formula, space group, case, theory, remark, work function Φ [eV]
InCu2Hf, -, "thin (110)-oriented layer, about 9 Å thick, with Co for the outermost Cu", HISS, doubtful: the result may owe much to the strain of another method's geometry, 4.40
NiPtFe2(10-10), R-3m, 6.8 Å film, hybrid DFT (HSE06), -, 4.56
Sn3AgNi3(0 1 0), Cm, 6.1 Å film, r2SCAN+rVV10, -, 4.52
Ti6CSb2, Fm-3m, "(111) surface, 9.6 Å film", DFT (r2SCAN), -, 4.02
Ca3Mg2Al, P4/mmm, "(110) surface, 10.8 Å film", DFT (r2SCAN), -, 3.11
Ga4YbMg(11-20), P-6m2, 10.9 Å film, DFT (PBEsol), -, 4.06
Ag7Cu2, C2/m, "(100) surface, 8.6 Å film", DFT (r2SCAN), -, 4.23
CuZr4Se4S4(0 0 1), F-43m, 15.6 Å film, r2SCAN+SOC, -, 4.58